{"compound": "α-quartz silica", "space_group": "P3₂21", "system": "nearest-neighbor P_Si–Hf_Si pair, charge +1, C1 symmetry, atom: the defect's P, with 4 O as neighbours", "method": "r²SCAN", "largest principal self-force constant with all other atoms frozen [eV/Å²]": 71.5, "on-site force constant along the intermediate principal axis (all other atoms fixed) [eV/Å²]": 64.5, "lowest eigenvalue of the single-atom Hessian (all other atoms frozen) [eV/Å²]": 63.0}
{"compound": "4H-silicon carbide", "space_group": "P6₃mc", "system": "nearest-neighbor Hᵢ–Cᵢ pair, 4H polytype, charge -1, C1 symmetry, atom: the defect's C, with 1 H, 1 C and 2 Si as neighbours", "method": "r²SCAN", "remark": "further local modes may be missing", "largest principal self-force constant with all other atoms frozen [eV/Å²]": 55.7, "on-site force constant along the intermediate principal axis (all other atoms fixed) [eV/Å²]": 43.3, "lowest eigenvalue of the single-atom Hessian (all other atoms frozen) [eV/Å²]": 19.4}
{"compound": "beta-silicon nitride", "system": "nearest-neighbor Hf_Si–B_Si pair, charge 0, C1 but nearly Cs symmetry, atom: the defect's B, with 4 N as neighbours", "method": "r²SCAN", "largest principal self-force constant with all other atoms frozen [eV/Å²]": 23.7, "on-site force constant along the intermediate principal axis (all other atoms fixed) [eV/Å²]": 21.3, "lowest eigenvalue of the single-atom Hessian (all other atoms frozen) [eV/Å²]": 13.1}
{"compound": "monoclinic HfO2", "space_group": "P21/c", "system": "Si on Hf's site next to Sn on Hf's site, charge -2, C1 symmetry, atom: the defect's Si, with 4 O as neighbours", "method": "r²SCAN", "remark": "the structure may be metastable in r2SCAN", "largest principal self-force constant with all other atoms frozen [eV/Å²]": 39.7, "on-site force constant along the intermediate principal axis (all other atoms fixed) [eV/Å²]": 36.6, "lowest eigenvalue of the single-atom Hessian (all other atoms frozen) [eV/Å²]": 31.8}